Crystal & Space group & Theory & σ$_{abs}$/V for a small spherical nanoparticle in water at λ = 400–700 nm [μm²/μm³] & σ$_{abs}$/V for a small spherical nanoparticle in water at λ = 700–1350 nm [μm²/μm³] \\
\hline
rhombohedral Cu$_{4}$ScSi$_{2}$ & R$\bar{3}$m, No. 166 & r²SCAN & 21 & 5.4 \\